{"compound": "TlCl2Br", "space_group": "Cm", "system": "sheet, 1 layer", "method": "HSE06+D3", "calculated band-gap energy [eV]": 3.31}
{"compound": "PtZn3", "system": "(100) surface slab, thickness ~8 Å, Ni replacing the outermost Pt atoms", "method": "PBEsol", "calculated band-gap energy [eV]": 0.00}
{"compound": "GdCuO2", "space_group": "R-3m, #166", "method": "HSE06", "calculated band-gap energy [eV]": 3.74}
{"compound": "Ti2Ru3Ni2Al3", "space_group": "C2/m", "method": "HSE06", "calculated band-gap energy [eV]": 0.00}
{"compound": "ordered Cs0.5K0.5AgF3", "space_group": "I422, #97", "method": "LDA (VWN)", "calculated band-gap energy [eV]": 0.00}
{"compound": "SrPb2O2Cl2", "space_group": "C2/m, #12", "system": "two-dimensional structure, 2-layer", "method": "HSE06", "calculated band-gap energy [eV]": 3.71}
{"compound": "Ag5Al", "space_group": "Cmmm, #65", "system": "(010)-oriented surface, 18.1 Å slab", "method": "HISS", "calculated band-gap energy [eV]": 0.00}
{"compound": "Fe6MnCo2", "space_group": "R-3, #148", "method": "PBEsol+SOC", "calculated band-gap energy [eV]": 0.00}
{"compound": "ordered Ba0.5Ca0.5Au", "space_group": "Fm-3m, #225", "method": "HSEsol", "calculated band-gap energy [eV]": 0.00}
{"compound": "TaMoSe4", "space_group": "Pmma, #51", "system": "two-dimensional structure, 3-layer", "method": "HISS", "calculated band-gap energy [eV]": 0.00}
{"compound": "Mn3Cu4Ge2", "system": "(10-10) film, about 12 Å thick (on the ordered crystal's own axes)", "method": "HSE06", "calculated band-gap energy [eV]": 0.00}
{"compound": "Hf3TaS2TeSe5", "space_group": "Pm, #6", "method": "HSE06+D3(BJ)", "calculated band-gap energy [eV]": 0.00}